First-principles data

compound; case; theory; remark; result
HCOO(ads) → HCO(ads) + O(ads) on the Ir(100) surface; -; harmonic transition-state theory on optB88-vdW//rev-vdW-DF2; the same calculation in rev-vdW-DF2 missed its lab check on barriers; "log10 of the forward rate constant in s⁻¹ at 200 °C 4.8; log10 of the forward rate constant in s⁻¹ at 300 °C 6.1; log10 of the forward rate constant in s⁻¹ at 400 °C 7.0; log10 of the backward rate constant in site⁻¹ s⁻¹ at 300 °C and unit coverages 7.5"
SiH3OCH3* → SiH2OCH3* + H* step on ZrSi2(021) with Si termination and axes c < a < b; -; harmonic transition-state theory on RPBE//rev-vdW-DF2; the reactant is unbound in this method, so this means little; "log10 of the forward rate constant in s⁻¹ at 200 °C 11.3; log10 of the forward rate constant in s⁻¹ at 300 °C 11.8; log10 of the forward rate constant in s⁻¹ at 400 °C 12.1"
reaction HfCpN* + H* → HfN* + CpH* on Hf/N-terminated HfN(100); -; harmonic transition-state theory on rev-vdW-DF2; "this method missed its lab check on barriers; the saddle is only one stage's, and another may be higher; DFT didn't follow the whole path"; "log10 of the forward reaction rate per site in s⁻¹ at unit coverages and 200 °C -9.4; log10 of the forward reaction rate per site in s⁻¹ at unit coverages and 300 °C -5.6; log10 of the forward reaction rate per site in s⁻¹ at unit coverages and 400 °C -2.9; log10 of the backward rate constant in site⁻¹ s⁻¹ at 300 °C and unit coverages 5.9"
the reaction Rh(EtCp)(cod)* → Rh(EtCp)* + cod* on Rh(211); cod: 1,5-cyclooctadiene; harmonic transition-state theory on rev-vdW-DF2; "this method missed its lab check on barriers; an adsorbate's ring lies on the surface, and has nearly left its metal; the barrier may be far too high, as the path may not begin at the reactant's lowest pose; DFT didn't follow the whole path"; "log10 of the forward rate constant in s⁻¹ at 200 °C 8.1; log10 of the forward rate constant in s⁻¹ at 300 °C 8.8; log10 of the forward rate constant in s⁻¹ at 400 °C 9.4; log10 of the backward rate constant in site⁻¹ s⁻¹ at 300 °C and unit coverages -5.5"
reaction AlCpCl2* → AlCpCl* + Cl* on Al-terminated D023-ZrAl3(110); -; harmonic transition-state theory on rev-vdW-DF2; this method missed its lab check on barriers; "log10 of the forward rate constant in s⁻¹ at 200 °C 12.0; log10 of the forward rate constant in s⁻¹ at 300 °C 12.1; log10 of the forward rate constant in s⁻¹ at 400 °C 12.2; log10 of the backward rate constant in site⁻¹ s⁻¹ at 300 °C and unit coverages 11.5; log10 of the probability of reaction per surface impingement from the gas at 300 °C 0.0"
reaction C2H4* → 2 CH2* on Si-terminated PtSi(011) (axes b < a < c) precovered with 15.8 Si per nm²; surface cell area 1.58 nm²; harmonic transition-state theory on rev-vdW-DF2; "this method missed its lab check on clean surfaces' barriers; the surface itself rearranges; the layer rearranges into a higher form than its reference, and a lower one may exist; the barrier may be too high, as the path starts above the reactants' lowest state; the search may have missed a lower arrangement of the layer"; "log10 of the forward rate constant in s⁻¹ at 200 °C -10.7; log10 of the forward rate constant in s⁻¹ at 300 °C -6.4; log10 of the forward rate constant in s⁻¹ at 400 °C -3.4"
reaction Ni(dmap)2* + H* → Ni(dmap)* + Hdmap* on Ni/Si-terminated NiSi(111) precovered with 2.6 H per nm²; 1.54 nm² cell, Hdmap: 1-dimethylamino-2-propanol, dmap: 1-dimethylamino-2-propoxide; harmonic transition-state theory on optB88-vdW//rev-vdW-DF2; "the same calculation in rev-vdW-DF2 missed its lab check on clean surfaces' barriers; the layer rearranges into a higher form than its reference, and a lower one may exist; the barrier may be far too high, as the path may not begin at the reactant's lowest pose; the barrier may be too low, as DFT didn't follow the whole path; may be too fast, as any rise to the separated fragments isn't counted"; "log10 of the forward reaction rate per site in s⁻¹ at unit coverages and 200 °C -12.1; log10 of the forward reaction rate per site in s⁻¹ at unit coverages and 300 °C -7.7; log10 of the forward reaction rate per site in s⁻¹ at unit coverages and 400 °C -4.6"
the reaction CHCN* → CH* + CN* on Al/Cu-terminated η2-CuAl(001) (axes b < c < a); -; harmonic transition-state theory on optB88-vdW//rev-vdW-DF2; the same calculation in rev-vdW-DF2 missed its lab check on barriers; "log10 of the forward rate constant in s⁻¹ at 200 °C -7.5; log10 of the forward rate constant in s⁻¹ at 300 °C -3.8; log10 of the forward rate constant in s⁻¹ at 400 °C -1.2; log10 of the backward rate constant in site⁻¹ s⁻¹ at 300 °C and unit coverages 0.8"
step cyclo[C(CH3)(SiI3)CHCHCHCH]* → cyclo[C(CH3)(SiI2)CHCHCHCH]* + I* on silicon-terminated HfSi(210) (axes b < c < a); -; harmonic transition-state theory on rev-vdW-DF2; "this method missed its lab check on barriers; an adsorbate has partly split; the barrier may be too low, as DFT didn't follow the whole path; it probably has a faster way to split"; "log10 of the forward rate constant in s⁻¹ at 200 °C 12.0; log10 of the forward rate constant in s⁻¹ at 300 °C 12.0; log10 of the forward rate constant in s⁻¹ at 400 °C 12.1"
CH3CCH* → CH3CC* + H* on the Al-terminated Ni2Al3(10-11) surface; -; harmonic transition-state theory on r2SCAN+rVV10//rev-vdW-DF2; the same calculation in rev-vdW-DF2 missed its lab check on barriers; "log10 of the forward rate constant in s⁻¹ at 200 °C -0.8; log10 of the forward rate constant in s⁻¹ at 300 °C 1.7; log10 of the forward rate constant in s⁻¹ at 400 °C 3.5; log10 of the backward rate constant in site⁻¹ s⁻¹ at 300 °C and unit coverages 3.8; log10 of the probability of reaction per surface impingement from the gas at 300 °C 0.0"
the reaction H2O* → OH* + H* on Ru(0001) precovered with 2.9 tmm per nm²; 1.02 nm² cell, tmm: trimethylenemethane; harmonic transition-state theory on RPBE//rev-vdW-DF2; -; "log10 of the forward rate constant in s⁻¹ at 200 °C -1.1; log10 of the forward rate constant in s⁻¹ at 300 °C 0.8; log10 of the forward rate constant in s⁻¹ at 400 °C 2.1; log10 of the backward rate constant in site⁻¹ s⁻¹ at 300 °C and unit coverages 5.7; log10 of the reactive uptake coefficient at 300 °C, excluding site blocking by the layer -12.7"
the reaction cyclo[CH(CH2CH3)CH2CH2CH2CH2]* → cyclo[C(CH2CH3)CH2CH2CH2CH2]* + H* on Al/Ru-terminated RuAl(110); -; harmonic transition-state theory on RPBE//rev-vdW-DF2; the reactant is unbound in this method, so this means little; "log10 of the forward rate constant in s⁻¹ at 200 °C 0.7; log10 of the forward rate constant in s⁻¹ at 300 °C 2.8; log10 of the forward rate constant in s⁻¹ at 400 °C 4.3"